First-principles data

Crystal & Symmetry & System & Theory & Remark & Result \\
\hline
rearranged form of bare C54-TiSi2(001), after adsorbing 15.3 H per nm² & - & 1.57 nm² cell & rev-vdW-DF2//r2SCAN+rVV10 & a rebuilt layer, which a real surface needn't reach & work function 4.38 eV; work function change relative to the unmodified surface -0.21 eV \\
tungsten (110) surface with adsorbed SiF & - & 1.14 nm² cell & rev-vdW-DF2 & a forced packing, past saturation & surface work function at 14.1 adsorbates/nm² 6.25 eV; mean Bader charge per adsorbate at 14.1 per nm² -0.11 e \\
O-covered Pt(111) at a coverage of 7.5 O atoms/nm², starting from the clean surface & - & 0.80 nm² cell & r2SCAN+rVV10 & a rebuilt layer, which a real surface needn't reach; r2SCAN+rVV10's magnetism here may be an artefact; this method missed its lab check on level shifts & work function 6.30 eV; work function change relative to the unmodified surface 0.51 eV \\
TaN (tantalum nitride) & #187 & isolated [10-10] wire in vacuum, 1.23 nm in diameter,, 56 atoms per repeat, as Ta28N28 & r²SCAN & this method missed its lab check on elements' work functions; magnetic here, unlike the bulk, perhaps spuriously & work function 4.08 eV \\